PBEsol gives AgScInAl (Pmmm) (-0.75% uniaxial strain along [010]) a volume per atom of 18.8 A^3/atom.

r2SCAN+D3(BJ) predicts that ZrTeSe₄ (#12) ((100) biaxial strain, ε = -1.5%) (remark: doubtful) has a conduction-band effective mass of 0.19 m0.

PET-OMAD-S (machine-learned potential) predicts that Ti₂W₃Ta₃ (#71) (at 8 gigapascals) has a volume per atom of 15.8 A^3/atom.

PBEsol gives B₈P₆SbAs (#38) (under uniaxial strain of -3.6% in the [001] direction, other dimensions fixed) a conduction-band effective mass of 0.29 m0.

LDA gives Sn₂CuO₃ (#99) (in the unit cell of CdSn₂O₃) an electronic density of states near the Fermi level (within about 0.4 eV) of 0.402 states/eV per atom.

PBEsol predicts that Co2Pt3Pd2 (C2/m) (spins ferromagnetic) has an electronic density of states near the Fermi level (within about 0.4 eV) of 1.146 states/eV per atom, a spin polarisation of the electronic states near the Fermi level of -40.51 % and a largest on-site spin moment of 2.000 Bohr magnetons.

PBEsol gives CeAsSb (#129) (remark: doubtful) an electronic density of states near the Fermi level (within about 0.2 eV) of 0.808 states/eV per atom.

r2SCAN+D3(BJ) gives ZnAg₂Ba₂O₂Se₂ (#139) (remark: doubtful) a mh* (harmonic average over directions) of 0.442 m0.

HISS predicts that C₁₂H₁₀S₂ (#14) has a theoretical Eg^dir of 3.308 eV.

r2SCAN predicts that Rh₃Cr (#221) ((001) biaxial strain, ε = +1%) (remark: doubtful) has a volume per atom of 13.9 A^3/atom.

r2SCAN predicts that KRb5Cu2Br4 (C2/m) (on the lattice of KRb5Au2Br4) (remark: doubtful) has a mh* (harmonic average over directions) of 2.018 m0.

PBEsol gives CuRh₈ (#139) an electronic density of states near the Fermi level (within about 0.2 eV) of 1.652 states/eV per atom.